Calculated properties

Q: What does RPBE give for substitutional nitrogen adjacent to substitutional tin in alpha-Ge (at the measured lattice, charge +1, C3v symmetry, local vibrational mode: the 2nd highest of 2, 2-fold degenerate)?
A: The vibrational wavenumber in the harmonic approximation using a cell with 64 sites and a single k point is 398 cm^-1.

Q: What does r2SCAN+rVV10 + transition-state theory with a kT/h prefactor give for an O vacancy near the Al₂O₃/cation-terminated In₀.₅Ga₀.₅As(001) interface (5.8 Å into the amorphous Al2O3 from interface 1, the upper cation-terminated (001) face of In0.5Ga0.5As against Al2O3, total charge 0, reaction: the O vacancy + H2 → 2 H on its cations) (remark: one path at one site in one model; the H2 is bound to the site; not checked against measurements)?
A: The log10 of the reverse-reaction rate per second with zero-point vibrational energy correction, 125 °C is -11.5 and the log10 of the reverse-reaction rate per second with zero-point vibrational energy correction, 400 °C is -1.3.

Task: estimate the LAK ΔSCF on r2SCAN geometries result for an O atom (bonded to 3 Al at 1.70 to 1.86 Å; 2.7 Å from the defect's centre; 3.3 Å into the amorphous Al2O3 from the electrode's outer plane) at interstitial O (1.4 Å outside the electrode's outer plane) in a stack of W(110)/a-Al₂O₃/W(110) (+6.2 O/nm²) (remark: atoms' shifts narrowly missed their lab check; one small model of the interface; the stack has a lower, rebuilt form).
Answer: change in the same atom's O 1s binding energy on introducing the defect -0.34 eV

Task: estimate the r2SCAN on HSE06 geometries result for manganese incorporated on the gallium sublattice adjacent to a gallium monovacancy in α-GaN (charge +2, spin 5/2, about Cs symmetry, nucleus: Ga with 4 N at 1.93 to 1.94 Å, 4.53 Å from the atom with the most spin, mean of 2 alike) (remark: a state with opposed spins is lower; the ground state is unsure).
Answer: nuclear quadrupole coupling constant (NQCC) of gallium-69 9.42 MHz and atomic spin population (Voronoi partitioning) -0.006 electrons

Task: estimate the PBEsol ΔSCF on r2SCAN+rVV10 geometries result for a Mo atom (bonded to 6 F, and to O of the surface) of intact adsorbed MoF6 on amorphous HfO2 with 6.7 F per nm² (coverage 0.84 per nm²) (remark: its lab check passed, but had no case like this; one small patch, and a learned potential made the glass; the surface is metastable, as it has a lower form; its calibration, in a metal, may not carry over; a bond of the surface opens; less sure, as electrons probably drifted into a level that the hole pulls down; functionals disagree widely; less sure for a transition metal in a compound).
Answer: EB(Mo 3d5/2) (adsorbate-free surface E_vac = 0, calibrated to one experimental line) 239.54 eV

Task: estimate the DFT-r2SCAN result for vacancy-assisted bismuth migration in cubic Nb [Im-3m] (substitutional on the Nb site, paired with V_Nb).
Answer: q_Bader(Bi) at the transition state -0.89 e, local magnetic moment on Bi in the transition state 0 μ_B, relaxation volume ΔV_rel at the transition state -2.0 Å^3 and shortest Bi-Nb interatomic distance at the saddle point 2.94 Å

Task: estimate the DFT-r2SCAN result for antisite phosphorus on the indium sublattice adjacent to antisite phosphorus on the indium sublattice in zinc-blende InP (charge 0, C1 symmetry, local vibrational mode: the 13th highest of 15 found about its light atoms, in a phonon gap) (remark: further local modes may be missing).
Answer: squared amplitude of the normalized mass-weighted eigenvector on an In atom close to the defect 0.03 and deviation of the mode displacement from a ⟨110⟩ axis for the defect P farther from its nearest P 20 °

Task: estimate the rev-vdW-DF2 result for the reaction N2H4* + I* → NH2NH* + HI* on Mo(321) precovered with 5.4 I per nm² (1.11 nm² cell) (remark: this method missed its lab check on clean surfaces' barriers; the layer rearranges into a higher form than its reference, and a lower one may exist).
Answer: barrier height from the separately adsorbed reactants 1.41 eV and activation barrier for the back reaction starting from separately adsorbed products 0.35 eV

Task: estimate the DD-PBE0 on HSE06 geometries result for N on O's site next to a vacancy of In in bixbyite In2O3 [Ia-3] (charge 0, spin 1, on the In site with 6 O at a mean 2.19 Å, about C1 symmetry, nucleus: In with 5 O at 2.09 to 2.18 Å, 3.47 Å from the atom with the most spin) (remark: the isotropic part lacks core polarization).
Answer: isotropic part of the ¹¹⁵In hyperfine interaction 10.0 MHz and axial hyperfine parameter b for indium-115 (with A∥ = a + 2b) 2.97 MHz

Task: estimate the r2SCAN+rVV10 result for the reaction O-Hf(OiPr)3* → O-Hf(OH)(OiPr)2* + MeCH=CH2 (alkene elimination; following O-H* + Hf(OiPr)4 → O-Hf(OiPr)3* + iPrOH; the grafted Hf is bonded to one O and one OH of the surface) on α-cristobalite SiO₂(101) surface with 4.9 single silanol groups/nm² (1.63 nm² supercell) (remark: not checked against measurements).
Answer: Ea 1.62 eV and E(TS) − E(adsorbed products) 1.03 eV

Task: estimate the DFT-HSE06 result for Rh on Mg's site in MgO [Fm-3m] (charge +2, spin 1/2, about D4h symmetry, nucleus: O with 1 Rh at 1.99 Å and 5 Mg at 2.15 to 2.29 Å, 1.99 Å from the atom with the most spin, mean of 4 alike).
Answer: integrated p spin density inside the atomic PAW sphere 0.052 electrons

Q: What does rev-vdW-DF2 give for gaseous InC6H13O3 in the saturated vapor over solid In2(C4H7O3)2(Me)4 (C4H7O3 has SMILES COC(=O)C(C)[O-]) (molecular crystal, space group P21) (remark: this method missed its lab check on differences between like compounds; melting and decomposition are ignored; this method overstates metal-organics' vapor pressures, on average over tenfold; this functional's sublimation energies depend on the pseudopotentials)?
A: The mole fraction in the saturated vapor at a total pressure of 1 Torr is 0.00044.

Q: What does binary-encounter-Bethe (BEB) theory on G0W0 levels//ωB97X-D3(BJ) give for gaseous Ni(MeCp)H (name: hydrido(methylcyclopentadienyl)nickel) (remark: not checked against measurements)?
A: The σ_max (total electron-impact ionization) is 18.1 Å² and the electron energy at the peak of the ionisation cross section is 82 eV.

Task: estimate the r2SCAN on r2SCAN+rVV10 geometries result for the reaction Si-O + H2 → Si-H + H-O of one molecule with one Si-O bond in a-Al₂SiO₅ (search over bonds of this kind, lowest result) (remark: barely checked against measurements; a learned potential made the glass; probably about 0.2 eV too low, to judge by coupled cluster on molecules; the search is unsure in glasses with a metal; the attacked bond doesn't fully break).
Answer: transition state energy ETS (referenced to the free gas and pristine glass) 1.58 eV

Task: estimate the binary-encounter-Bethe (BEB) theory on Hartree-Fock orbitals with an ωB97M-V threshold result for gaseous BH2(NH2) (name: aminoborane) (remark: this method missed its lab check).
Answer: σ_max (total electron-impact ionization) 5.07 Å²

Q: What does binary-encounter-Bethe (BEB) theory on G0W0 levels//ωB97X-D3(BJ) give for gaseous SnOBr2 (name: dibromooxotin) (remark: not checked against measurements)?
A: The electron-impact ionization rate constant (Maxwellian EEDF, Te = 2 eV) is 3.4e-16 m³/s, the electron-impact ionization rate constant (Maxwellian EEDF, Te = 3 eV) is 3.1e-15 m³/s, the electron-impact ionization rate constant (Maxwellian EEDF, Te = 5 eV) is 2e-14 m³/s and the electron-impact ionization rate constant (Maxwellian EEDF, Te = 10 eV) is 1e-13 m³/s.

Task: estimate the optB88-vdW on rev-vdW-DF2 geometries result for an ordered monolayer of the phosphonic acid C4H11O3P (R-PO(OH)2 → RPO3H* + ½ H2, R = butyl) on clean ZrN(100) surface (molecular coverage 3.82 nm⁻², 2 per periodic cell) (remark: not checked against measurements).
Answer: per-molecule reaction energy ΔEr (from the uncoated surface and gaseous reactant, ΔEr < 0 favorable) -4.47 eV

Q: What does DD-RSH-CAM give for bismuth incorporated on the aluminum sublattice in cubic Al₈SbAs₇ [F-43m] (ordered alloy, 16e site, 4 As neighbours at a mean 2.48 Å) (remark: a charge may not be stable)?
A: The most positive stable charge state is 2 e.

Task: estimate the optB86b-vdW on r2SCAN geometries result for vacancy-assisted iron migration in tetragonal WSi₂ [I4/mmm] (substitutional on the W site, paired with V_W) (remark: not checked against measurements; an upper bound; activation energies built on it missed their lab check).
Answer: migration barrier within the (001) plane 6.50 eV, upper bound on the barrier to 3D long-range migration, Em 7.21 eV and peak energy of the highest impurity–vacancy exchange step, measured from the most strongly bound impurity–vacancy pair 5.26 eV

Q: What does optB88-vdW//rev-vdW-DF2 give for RhCl(PF₃)₂* + BH₂* → Rh(PF₃)₂* + BH₂Cl* on Rh(211) (remark: the same calculation in rev-vdW-DF2 missed its lab check; a bond is so stretched that an adsorbate may be little more than its pieces; the barrier may be far too high, as the path may not begin at the reactant's lowest pose; the path may not begin at the reactant's pose; no saddle, as the path falls straight to the products)?
A: The activation energy along the proposed path, from separately adsorbed reactants is 0.72 eV.

Task: estimate the DFT-HSE06 result for a near-interface Si vacancy in Si₂N₂O/Si(001) (0.9 Å into the Si from interface 2, at a site bonded to 1 N + 1 O + 2 Si, Fermi level at the VBM of Si, against Si) (remark: one site in one model; includes a wider rearrangement of the stack; not checked against measurements).
Answer: E_f (q = -2) 4.83 eV

Q: What does rev-vdW-DF2 give for the reaction CH3* → CH2* + H* on Al-terminated Al3Ti(110) precovered with 12.1 C per nm² (1.4 nm² cell) (remark: this method missed its lab check on clean surfaces' barriers; the layer has a lower arrangement that the search missed; the surface itself rearranges; counts from the reactant's rearranged layer; the search may have missed a lower arrangement of the layer; may include a further rebuilding of the surface)?
A: The transition-state energy relative to that on the clean surface, both referenced to the gas phase is -0.39 eV.

Q: What does r2SCAN+rVV10 give for Co_5 on clean monoclinic WO₃(001) (lowest-energy geometry found, no chemical reaction with the support) (remark: this method missed its lab check; may include a change of the surface itself; an atom lies within the surface; includes the cost of raising sunken adatoms to the surface)?
A: The energy released per atom when isolated adatoms aggregate into the cluster (positive if exothermic) is -0.61 eV and the binding energy of one atom to the rest of the adsorbed cluster, relative to an isolated adatom (positive if bound) is -0.65 eV.

Q: What does dielectric-dependent r2SCAN hybrid on r2SCAN geometries give for F interstitial at the As core of the perfect 60° dislocation in cubic GaAs [F-43m] (Burgers vector 1/2⟨110⟩, line along ⟨110⟩, glide plane (111), core structure: glide set, with a 5/7 ring and a single period, one defect per 16.0 Å of line) (remark: the same calculation in r2SCAN missed its lab check in Si; includes the potential of a charged line, which depends on the cell)?
A: The binding energy to the dislocation (positive = attractive) for a mid-gap Fermi level, charge state +1 at the core and -1 in the bulk is 0.76 eV.